We ran r²SCAN on Fe3Pt13 [Amm2] and found that its γ (most stable face and termination) is 1.40 J/m², its work function ϕ of the energetically favoured termination of the easiest-to-form crystal face is 5.55 eV and its proportion of platinum on the lowest-energy crystal face as viewed from above is 100 %. We ran r²SCAN, for its lowest face on Ti3La2Cs2O10 [I4/mmm, #139] and found that its specific surface energy is 0.07 J/m² and its ionization potential of the surface is 2.84 eV. We ran r²SCAN+U on NiRbO2 [C2/m, #12] and found that its mean atomic volume is 19.4 Å³/atom. We ran HSE on La3Ga3Mo2O12 [Ia-3d] and found that its mean atomic volume is 13.3 Å³/atom.